1. B on Si's site with added H near the interface of nitrided SiO2 on 4H-SiC(11-20), 1.9 Å into the 4H-SiC from interface 1: HSE06 hybrid DFT (remark: one site in one model; shallow levels aren't counted) stable charge state q for all Fermi levels in the 4H-SiC gap 0.00 e
2. Si dangling bond (backed by three C) with added OH near the interface of Al2O3 on 4H-SiC(0001), 0.9 Å deep in 4H-SiC, interface 1, Si-face (0001) 4H-SiC/Al2O3: r2SCAN meta-GGA (remark: one site in one model; shallow levels aren't counted; a lower structure may be missing; the passivant also bonds to other atoms; its depth differs with its charge) stable charge state q for all Fermi levels in the 4H-SiC gap 0.00 e